crystal & case & functional & remark & result \\
\hline
silylated a-SiO2 (OSiMe3: 2.1 nm⁻², OH: 2.1 nm⁻²) & etch step (*O)3Si(OH) + HF(g) → (*O)2SiF(OH) + *OH (HF breaking the Si-O back bond), at the Si that starts bonded to O at 1.60, O at 1.61, O at 1.62 and O at 1.65 Å, whose 1.60 Å bond breaks, 1.45 nm² cell & r2SCAN+rVV10 & this method missed its lab check on barriers; one patch of a glass that a learned potential made; one site of one small amorphous model & activation energy from the adsorbed state 1.42 eV; energy of the transition state with respect to the infinitely separated reactants 0.94 eV; Ea (reverse) 0.49 eV \\
hydroxylated wurtzite ZnO(0001), with 5.6 bridging OH per nm² & reaction O-H* + O-Sn(NMe2)3* → (O)2Sn(NMe2)2* + HNMe2 (later ligand exchange; following O-H* + Sn(NMe2)4 → O-Sn(NMe2)3* + HNMe2; the grafted Sn is bonded to one O and one OH of the surface), 1.08 nm² cell & HSE06-D3(BJ)//r2SCAN+rVV10 & r2SCAN+rVV10 missed its lab check on barriers; the polar slab has an unscreened field & activation energy barrier (Ea) 0.51 eV; reverse activation barrier measured from the adsorbed final state 0.84 eV; effective energy barrier including the desorption step (largest climb from any state to any later state) 0.81 eV \\
clean Si(001)-(2×1) with the top three layers replaced by Ge & reaction Si2H6(g) → Si2H5* + H* (dissociative adsorption) at the two atoms of one dimer (bare Ge and bare Ge), 2.36 nm² cell & r2SCAN+rVV10 & this method missed its lab check on barriers & activation energy from the adsorbed state 0.54 eV; ETS − E(separated reactants) -0.01 eV; energy barrier of the reverse step 1.75 eV; overall barrier height, largest energy difference between any state and a later, higher one 0.54 eV \\
β-Si3N4(0001) surface with 6.0 NH2 and 6.0 NH groups per nm² & etch step (*N)2(*NH)Si(NH2) + FNO(g) → (*N)2(*NH)SiF + NH2(NO)(g) (FNO replacing NH2), 1.50 nm² cell & rev-vdW-DF2//r2SCAN+rVV10 & r2SCAN+rVV10 missed its lab check on barriers; a lower path may exist & activation energy from the adsorbed state 0.81 eV; ETS − E_separated reactants 0.40 eV; reverse reaction barrier with the products still adsorbed 2.34 eV \\